PET-OMat-S (machine-learned potential) predicts that GeMo₂Pd₂Si (Pmc2₁, orthorhombic) has a bulk modulus of 192 GPa.

PET-OMat-S (machine-learned potential) predicts that Hf₂N₄VZr (Pmmm, orthorhombic) has a bulk modulus of 246 GPa.

PBEsol gives Cu4ZnAl (C2/m) a bulk modulus of 146 GPa.

r2SCAN predicts that CGa₂Lu₄ (I4/mmm, tetragonal) has a bulk modulus of 76 GPa.

PBEsol gives AlMn₅Si₂ (I4/mmm, tetragonal) a bulk modulus of 203 GPa.

MACE-MPA-0 (machine-learned potential) gives SiSrZn (Pnma, orthorhombic) a bulk modulus of 50 GPa.

MACE-MPA-0 (machine-learned potential) gives Li₈O₈SnTi (Amm2, orthorhombic) a bulk modulus of 81 GPa.

PET-OMat-S (machine-learned potential) predicts that stannite CZSiS has a bulk modulus of 80 GPa.

HSE06 gives Ga₂TiZn (P4/mmm, tetragonal) a bulk modulus of 114 GPa.

LDA gives GaMg₂N (R-3m, rhombohedral) a bulk modulus of 70 GPa.

LDA predicts that Fe₃Ta₂V (R-3m, rhombohedral) (remark: doubtful) has a bulk modulus of 282 GPa.

PBEsol gives BaSr₅ (P4/mmm, tetragonal) (on the lattice of Sr5Ca) a bulk modulus of 15 GPa.